Within LDA on r2SCAN+rVV10 geometries, an isolated slab with 6 metal-atom layers built from bulk P21/c ZrO₂ in the (1̄11) orientation (with 2 H2O taken up on each face, doped with 2 N for O and 1 O vacancy per 44 Å² cell, dopants in the middle layers) (remark: not checked against measurements; sensitive to the arrangement of H) is found to have an unsigned change in vacuum-level step relative to the undoped film of 0.20 eV.